Crystal; Space group; Method; net magnetization [μ_B/atom]
Cu2 Ni1 Pd9; P4/mmm, No. 123; PBEsol; 0.11